TaNb2Mn3 [P4/mmm], Nb_Ta[0] defect, supercell of 24 atoms by MS1 -> density of states within about 0.4 eV of the Fermi level 0.332 states/eV per atom
Ti7Al6 [R-3m], Ti_Al[0] defect, 52-atom cell, Al-rich growth conditions by DFT-PBEsol -> defect formation energy 1.7 eV
RhMn3Te8 [R-3m] by rVV10 -> energy of formation -0.2 eV per atom
SnSi5 [Cmc2_1], Sn_i[0] defect, supercell of 36 atoms by DFT-HSE06 -> density of states within about 0.4 eV of the Fermi level 0.128 states/eV per atom
CuAl6 [I4/mmm], Ag_Cu defect, on 1 of 5 sublattice sites by DFT-r2SCAN -> lattice constant a 2.824 Å, lattice constant c 26.91 Å, mean distance from the doped site to its 12 nearest neighbours 2.736 Å, change in volume per atom 1.366 %
lithium hexahydridoplatinate(IV) [Fm-3m], (111) face, 7.6 Å thick by DFT-PBEsol -> calculated band gap 3.1 eV
iodine chloride [Cm], S_Cl defect (2-fold site), on 1 of 16 sublattice sites by DFT-r2SCAN (remark: doubtful: it includes the strain energy of another functional's geometry) -> substitution energy 1.3 eV
(110)-oriented Nb2Te surface [C2/m], 10.2 Å thick by DFT-r2SCAN -> density of states within about 0.2 eV of the Fermi level 0.555 states/eV per atom
In8Te2Se3S3, N substituting for Se (site 3 of 3) in a sheet, 1 in 6 by DFT-r2SCAN -> net spin moment of the cell 1 μB, largest spin moment on one atom 0.618 μB
(101)-oriented TiBi2 surface [I4/mcm], 11.2 Å thick by optB86b-vdW (remark: doubtful: it includes the strain energy of another functional's geometry) -> surface energy 0.9 J/m²
La2BiO5 [C2], v_La[0] defect (site 3 of 4), supercell of 32 atoms by DFT (LDA) -> calculated widest gap near the Fermi level 1.077 eV, calculated gap between filled and empty levels 0.544 eV
Ta10Ge5Si [F222], W substituting for Ta (4-fold site), 1 in 20 by DFT-PBEsol -> density of states within about 0.4 eV of the Fermi level 0.419 states/eV per atom
Mg2HgSe3 [Cc], Ag substituting for Hg, 1 in 6 by DFT-HSE06 -> calculated widest gap near the Fermi level 2.012 eV, calculated gap between filled and empty levels 0.000 eV
(101)-oriented LaAgOSe surface [P4/nmm], 11.2 Å thick by DFT-HSE06 -> ionization potential 3.5 eV
CoCrP2 [P2_1/m] by DFT-PBEsol -> lattice constant a 5.154 Å, lattice constant b 3.068 Å, lattice constant c 5.776 Å, density 6.286 g/cm³, mean distance to the nearest neighbour 2.239 Å, β of the conventional cell 90.44 °
RuPt14Pd [P4/mmm], Pd_Pt[0] defect (site 5 of 5), supercell of 32 atoms by GAM -> density of states within about 0.4 eV of the Fermi level 1.568 states/eV per atom
Sr2LaTaO6 [P21/c], neutral Sr vacancy, 40-atom cell, from the pure elements by DFT-r2SCAN (remark: doubtful: two programs disagree under PBEsol) -> defect formation energy 8.3 eV
(101)-oriented La2Zr2O5Te2 surface [I4/mmm], 8.1 Å thick by HISS (remark: doubtful: it includes the strain energy of another functional's geometry) -> surface energy 0.8 J/m²
(100)-oriented SrAg2GeSi surface [I4mm], 4.4 Å thick by vdW-DF2 (remark: doubtful: it includes the strain energy of another functional's geometry) -> surface energy 0.7 J/m²
K2PtTe2 [Immm] by DFT-PBEsol -> volume 32 Å³ per atom
Ag2Cr3TaS8 [P2/m], H_i[0] defect, supercell of 28 atoms by PBEsol+DMFT (remark: not the ground state) -> largest lasting moment of a d shell in the paramagnet 3.094 μB, largest instantaneous moment of a d shell 3.321 μB
Y3ScO [R-3m], C_O defect, on 1 of 7 sublattice sites by DFT-r2SCAN -> substitution energy 5.3 eV
ZnSiO3 [Pnc2], (010) surface, 3.6 Å film by GW (G₀W₀@PBEsol) -> calculated smallest direct gap 5.368 eV
Pd4CuIn [C2/m] by DFT-r2SCAN -> density of states within about 0.2 eV of the Fermi level 0.382 states/eV per atom